α-quartz SiO2(0001) with a silanol number of 9.7 OH/nm² (all geminal), etch step (*O)2SiF(OH) + HF(g) + NH3(g) → (*O)2SiF2 + H2O(g) + NH3(g) (HF replacing OH, with NH3 as the proton's relay), 1.44 nm² surface cell by HSE06-D3(BJ)//r2SCAN+rVV10 with a ωB97M-V cluster correction (remark: r2SCAN+rVV10 missed its lab check on barriers; a higher saddle may lie on the way; the saddle covers only a later part of the step; the saddle may be that of another motion) => transition-state energy relative to the separated reactants -0.59 eV
bare Ru(0001), reaction MoO2Cl2 → MoOCl2* + O* at a full inhibitor layer of trimethoxy(propyl)silane (bound by Si(nPr)(OMe)3 → SiC6H15O3* + ½ H2; 1.9 per nm²), 1.57 nm² cell by rev-vdW-DF2//r2SCAN+rVV10 (remark: not checked against measurements; the inhibitors move aside, over an unknown barrier; the top may be a constrained point on the way into the layer) => transition-state energy relative to the separated reactants -0.63 eV, change in transition-state energy due to the inhibitor (inhibited − uninhibited, most favorable site on each) 1.89 eV
amorphous Al2O3 with 7.2 OH per nm², reaction O-[C2H5]* + MoO2Cl2 → O-MoO2Cl* + [C2H5]Cl at a full inhibitor layer of iodoethane (bound by EtI + H* → C2H5* + HI; 4.5 per nm²), 1.11 nm² cell by r2SCAN+rVV10 (remark: not checked against measurements; from a constrained structure, not a true saddle; one patch of a glass that a learned potential made; the slab has a lower form) => transition-state energy relative to the separated reactants 0.52 eV, ETS − EIS, with the adsorbed state as initial state (IS) 1.52 eV
Si3N4 (amorphous), reaction Si-N + NH3 → Si-NH2 + H-N of one molecule with one Si-N bond, a single typical 1.84 Å bond between the attacked Si (bound to 4 N) and the leaving N (bound to 3 Si, angles to the bond 102° and 118°) by r2SCAN on r2SCAN+rVV10 geometries (remark: barely checked against measurements; a learned potential made the glass; other bonds change too; probably about 0.2 eV too low, to judge by coupled cluster on molecules; the highest of 2 saddles; a higher saddle may lie on the way) => energy of the transition state with respect to the separated reactants (free molecule and glass) 2.63 eV